{"compound": "SnZrSe4", "space_group": "P2/m", "system": "2D sheet, 2-layer", "method": "PBE+D3(BJ)", "average nearest-neighbor distance ⟨dNN⟩ [Å]": 2.694, "out-of-plane distance between the outermost atoms [Å]": 9.312, "average interlayer spacing [Å]": 6.099}
{"compound": "MoLiC2(11-20) slab", "space_group": "R-3m", "system": "9.2 Å thick", "method": "r²SCAN", "average nearest-neighbor distance ⟨dNN⟩ [Å]": 1.994, "distance between the top and bottom atomic planes of the slab [Å]": 7.896, "minimum distance between any two atoms [Å]": 1.877}
{"compound": "MgCdS2", "space_group": "P3m1", "system": "(11-20) surface, 8.1 Å film", "method": "r²SCAN", "average nearest-neighbor distance ⟨dNN⟩ [Å]": 2.421, "distance between the top and bottom atomic planes of the slab [Å]": 6.601, "minimum distance between any two atoms [Å]": 2.370}
{"compound": "monoclinic GaInO3(100) slab", "space_group": "C2/m", "system": "19.4 Å thick", "method": "PBE", "average nearest-neighbor distance ⟨dNN⟩ [Å]": 1.927, "distance between the top and bottom atomic planes of the slab [Å]": 17.27, "minimum distance between any two atoms [Å]": 1.843}
{"compound": "GaCsS2-mC16(001) slab", "space_group": "C2/c", "system": "5.5 Å thick", "method": "PBE", "average nearest-neighbor distance ⟨dNN⟩ [Å]": 2.557, "distance between the top and bottom atomic planes of the slab [Å]": 3.660, "minimum distance between any two atoms [Å]": 2.138}
{"compound": "NiRuSi4", "system": "thin (101)-oriented layer, ~13 Å thick ({111} of the parent cubic lattice), outermost Si replaced by Al", "method": "PBEsol", "average nearest-neighbor distance ⟨dNN⟩ [Å]": 2.317, "out-of-plane distance between the outermost atoms [Å]": 11.01, "substituent–host nearest-neighbor distance in the film [Å]": 2.325}
{"compound": "TlCu2Se2(101) slab", "space_group": "I4/mmm", "system": "11.0 Å thick", "method": "PBEsol", "average nearest-neighbor distance ⟨dNN⟩ [Å]": 2.542, "distance between the top and bottom atomic planes of the slab [Å]": 10.32, "minimum distance between any two atoms [Å]": 2.307}
{"compound": "Al5P3As2(100) slab", "space_group": "Imm2", "system": "5.9 Å thick", "method": "PBEsol", "average nearest-neighbor distance ⟨dNN⟩ [Å]": 2.369, "distance between the top and bottom atomic planes of the slab [Å]": 4.456, "minimum distance between any two atoms [Å]": 2.328}
{"compound": "Cd2SSe(10-10) slab", "space_group": "P6_3mc", "system": "11.0 Å thick", "method": "r²SCAN", "average nearest-neighbor distance ⟨dNN⟩ [Å]": 2.523, "distance between the top and bottom atomic planes of the slab [Å]": 10.08, "minimum distance between any two atoms [Å]": 2.379}
{"compound": "Hf4Se3S5", "space_group": "Cm", "system": "2D sheet, 3-layer", "method": "PBE+D3(BJ)", "average nearest-neighbor distance ⟨dNN⟩ [Å]": 2.568, "out-of-plane distance between the outermost atoms [Å]": 15.12, "average interlayer spacing [Å]": 5.937}
{"compound": "SrFe2As2", "space_group": "I4/mmm", "system": "(101) surface, 11.1 Å film", "method": "PBEsol", "average nearest-neighbor distance ⟨dNN⟩ [Å]": 2.443, "distance between the top and bottom atomic planes of the slab [Å]": 10.29, "minimum distance between any two atoms [Å]": 2.259}
{"compound": "Mn2NiAg", "space_group": "P4/mmm", "system": "(110) surface, 4.1 Å film", "method": "PBE", "average nearest-neighbor distance ⟨dNN⟩ [Å]": 2.522, "distance between the top and bottom atomic planes of the slab [Å]": 2.120, "minimum distance between any two atoms [Å]": 2.412}
{"compound": "Ga3Pt2(0001) slab", "space_group": "P-3m1", "system": "20.9 Å thick", "method": "PBEsol", "average nearest-neighbor distance ⟨dNN⟩ [Å]": 2.552, "distance between the top and bottom atomic planes of the slab [Å]": 19.29, "minimum distance between any two atoms [Å]": 2.490}
{"compound": "hafnium titanate(001) slab", "space_group": "P2/c", "system": "5.1 Å thick", "method": "PBE", "average nearest-neighbor distance ⟨dNN⟩ [Å]": 1.914, "distance between the top and bottom atomic planes of the slab [Å]": 3.602, "minimum distance between any two atoms [Å]": 1.796}
{"compound": "In2PSb(11-20) slab", "space_group": "P3m1", "system": "4.4 Å thick", "method": "PBE", "average nearest-neighbor distance ⟨dNN⟩ [Å]": 2.595, "distance between the top and bottom atomic planes of the slab [Å]": 3.208, "minimum distance between any two atoms [Å]": 2.518}
{"compound": "GaInSb2(11-20) slab", "space_group": "P3m1", "system": "6.7 Å thick", "method": "PBEsol", "average nearest-neighbor distance ⟨dNN⟩ [Å]": 2.683, "distance between the top and bottom atomic planes of the slab [Å]": 5.097, "minimum distance between any two atoms [Å]": 2.620}
{"compound": "PdPtSi2(010) slab", "space_group": "P2_1/m", "system": "3.6 Å thick", "method": "PBE", "average nearest-neighbor distance ⟨dNN⟩ [Å]": 2.429, "distance between the top and bottom atomic planes of the slab [Å]": 2.571, "minimum distance between any two atoms [Å]": 2.419}
{"compound": "KO3Cl", "system": "thin (010)-oriented layer, ca. 11 Å thick, outermost oxygen exchanged for selenium", "method": "PBEsol", "average nearest-neighbor distance ⟨dNN⟩ [Å]": 1.804, "out-of-plane distance between the outermost atoms [Å]": 11.75, "substituent–host nearest-neighbor distance in the film [Å]": 2.191}
{"compound": "TiZrN2(11-20) slab", "space_group": "P-6m2", "system": "4.6 Å thick", "method": "PBEsol", "average nearest-neighbor distance ⟨dNN⟩ [Å]": 2.008, "distance between the top and bottom atomic planes of the slab [Å]": 3.024, "minimum distance between any two atoms [Å]": 1.923}
{"compound": "tantalum pentoxide(010) slab", "space_group": "Pmmn", "system": "13.0 Å thick", "method": "PBEsol", "average nearest-neighbor distance ⟨dNN⟩ [Å]": 1.923, "distance between the top and bottom atomic planes of the slab [Å]": 10.98, "minimum distance between any two atoms [Å]": 1.880}
{"compound": "NiPdGe(001) slab", "space_group": "P4/nmm", "system": "6.2 Å thick", "method": "PBEsol", "average nearest-neighbor distance ⟨dNN⟩ [Å]": 2.468, "distance between the top and bottom atomic planes of the slab [Å]": 4.064, "minimum distance between any two atoms [Å]": 2.418}
{"compound": "Pt2Si3(0001) slab", "space_group": "P6_3/mmc", "system": "18.2 Å thick", "method": "PBE", "average nearest-neighbor distance ⟨dNN⟩ [Å]": 2.460, "distance between the top and bottom atomic planes of the slab [Å]": 16.16, "minimum distance between any two atoms [Å]": 2.367}
{"compound": "TiSi", "space_group": "P63/mmc", "system": "(10-10) surface, 5.9 Å film", "method": "PBEsol", "average nearest-neighbor distance ⟨dNN⟩ [Å]": 2.486, "distance between the top and bottom atomic planes of the slab [Å]": 4.391, "minimum distance between any two atoms [Å]": 2.479}
{"compound": "Bi6SeS2Te6", "system": "sheet", "method": "PBEsol", "average nearest-neighbor distance ⟨dNN⟩ [Å]": 3.008, "out-of-plane distance between the outermost atoms [Å]": 7.072, "length of lattice vector a [Å]": 7.333, "avg. distance from Se to its 6 NNs [Å]": 3.041, "avg. distance from S to its 6 NNs [Å]": 2.998}